| formula | method | computed energy gap [eV] | experiment |
|---|---|---|---|
| cuprostibite (dicopper antimonide) | DFT (PBEsol) | 0.00 | band gap 0 eV (a metal, no gap) |